Calculated properties

Within DFT-HSE06, Al2VO5 (Cmcm) is found to have a calculated direct gap E_g^dir of 2.26 eV.

BaZn₂Si₂O₇ (Cmcm) was studied in DFT-r2SCAN, where its bulk modulus equals 97 GPa.

K₅AuI₄ (I4/mmm) (temperature: 600, bands: hse06, doping: 19) was studied in Boltzmann transport at a constant relaxation time (r2SCAN's bands fitted to HSE06's, with spin-orbit coupling), where its S (p = 10¹⁹ cm⁻³, T = 600 K, constant τ) equals 528 μV/K, its conductivity mass of holes (p = 10¹⁹ cm⁻³, T = 600 K) equals 5.62 m_0, its hole Fermi-surface complexity factor (carrier density 10¹⁹ cm⁻³, T = 600 K) equals 0.4, its p-type PF_max (600 K, τ = 10 fs) equals 9.0 μW/(cm K²), its peak thermoelectric power factor (PF) for holes along the most favourable axis at 600 K with a constant relaxation time of 10 fs equals 13.5 μW/(cm K²) and its best-to-worst-axis S²σ ratio at 600 K, at the hole concentration that maximizes the best-axis S²σ equals 64.8.

Within G0W0 from r2SCAN, LiBC (P6₃/mmc) is found to have a calculated direct bandgap E_g,dir (G0W0 with SOC) of 2.05 eV and a calculated offset of the smallest direct gap above the band gap in G0W0 with SOC of 0.35 eV.

Within r2SCAN with the gap of HSE06, with independent particles, TlCu₂O₂ (Imma) is found to have an extinction coefficient k of the film at 365 nm of 0.75 and an index of refraction of the film at 365 nm of 3.42.

Zr₃NiC (Cmcm) was studied in DFT-r2SCAN, where its bulk resistivity at room temperature equals 45.7 μΩ·cm.

Within DFT-r2SCAN, Ti₂WGa (P4/mmm) is found to have a shear modulus of elasticity of 78 GPa and a Young's modulus (Y) of 200 GPa.

Within r2SCANh, GeSeS (I2₁2₁2₁) (remark: without LO-TO splitting) is found to have an ω_max(Γ) of 390 1/cm.

ZrSnTe4 (Cmc21) was studied in HSE06+D3, where its formation energy from the elements equals -0.66 eV/atom.

Within DFT-HSE06, Sr3Al2O6 (C2/c) is found to have a calculated direct gap E_g^dir of 5.07 eV, a mass per unit volume of 4.28 g/cm3 and a decomposition energy ΔE_d (compound minus competing phases) of 53 meV per atom. Measurements on Sr3Al2O6 (Pa-3) find a band gap of 6.3 eV.

ZrMoGe (Pnma) was studied in DFT-r2SCAN, where its increase in Raman shift of the highest-energy Raman-allowed mode under a linear compression of 1% equals 15.4 1/cm.

Within r2SCAN0, Ba₃Dy₄O₉ (R32) (remark: 4f moments left out) is found to have a magnetic moment of 0.00 μ_B/atom.

ZrMoP (P6̄2m) was studied in isotropic Eliashberg theory in r2SCAN, where its isotropic Migdal–Eliashberg critical temperature equals 0.0 K.

Within DFT-r2SCAN, the LiTiIrAl (331) surface (F4̄3m) is found to have a γ_surf of 1.85 J m-2.

Within DFT-r2SCAN, HoPdGa₂ (Cmcm) is found to have a mass per unit volume of 9.43 g/cm3, a decomposition energy ΔE_d (compound minus competing phases) of -31 meV per atom and a DOS at the Fermi level of 0.37 per eV per atom.

Ba₃OsN₃ (P6₃/m) was studied in DFT-HSE06, where its calculated band gap E_g equals 0.49 eV.

Ge3TeSe2 (P3m1) was studied in r2SCAN+rVV10, where its mass per unit volume equals 5.75 g/cm3, its decomposition energy ΔE_d (compound minus competing phases) equals 55 meV per atom and its cohesive energy equals 3.48 eV/atom.

Within DFT-r2SCAN, Lu3Co2Ge7 (Cmmm) is found to have an atomic volume of 17.4 Å^3/atom.

the CuInSnSe₄ (100) surface (I4̄) was studied in r2SCAN+rVV10, where its ionization energy equals 5.66 eV.

Within r2SCANh, brownmillerite Sr₂In₂O₅ is found to have a calculated band gap E_g of 2.21 eV.

InGeTe₃ (P3̄1m) was studied in DFT-r2SCAN, where its static relative permittivity equals 16.9.

γ′-Fe4N (Pm-3m) was studied in DFT-r2SCAN, where its shear modulus of elasticity equals 20 GPa and its Young's modulus (Y) equals 58 GPa. When it is measured, the Young's modulus is 159 GPa (γ').

Within DFT-r2SCAN, SrHg₂In₂ (I4/mmm) is found to have a formation energy from the elements of -0.42 eV/atom.

YSc(BO₃)₂ (R3̄) was studied in DD-r2SCANH with spin-orbit coupling, where its calculated band gap E_g equals 8.29 eV.

Within r2SCAN+U, Li₄Ni(PO₄)₂ (P2₁/c) (remark: the magnetic order is undecided) is found to have a magnetic moment of 0.00 μ_B/atom.

Within DFT-r2SCAN, the Mn₂Rh (001) surface (Cmcm) is found to have a γ_surf of 1.97 J m-2.

La₄Al₃O₁₀ (I4/mmm) was studied in r2SCAN+rVV10, where its width of the transparency window above the lowest plasmon equals 0.11 eV, its spectral bandwidth of optical hyperbolicity equals 0.37 eV, its C*_ab equals 7, its CIELAB lightness equals 38.7, its a* equals 3 and its CIELAB yellow-blue coordinate b* equals -6.

Within DFT-r2SCAN, the ThMn₂Co₃ (303̄1) surface (P6/mmm) is found to have a work function of 3.53 eV.

Within r2SCAN+rVV10, K3Ag3P2 (R-3m) is found to have an atomic volume of 25.7 Å^3/atom.

SrPd₂Ge₂ (I4/mmm) was studied in DFT-r2SCAN, where its atomic volume equals 19.9 Å^3/atom.

Within DFT-r2SCAN, IrSbTe (P2₁3) is found to have a calculated band gap E_g of 0.92 eV.

Within DFT-r2SCAN, the MgIn₁₀O₁₆ (101̄1) surface (R3m) (remark: may be polar) is found to have a γ_surf of 1.16 J m-2.